Calculated properties

(101)-oriented alpha-cristobalite SiO₂ with 4.9 Q3 Si-OH surface sites per nm², band of the umbrella of CH3 bonded to Al (2 modes per cell) at the reacting site after the step Hf-O-H* + AlMe3 → Hf-O-AlMe2* + CH4 (earlier: HfCl4 binds at O-H and loses Cl as HCl, then H2O replaces the grafted group's Cl with OH, releasing HCl (three times)), 1.6 nm² per periodic cell by rev-vdW-DF2 (remark: not checked against measurements; the product may have lower forms) -> per-cell infrared absorption intensity for light polarized normal to the surface 26 km/mol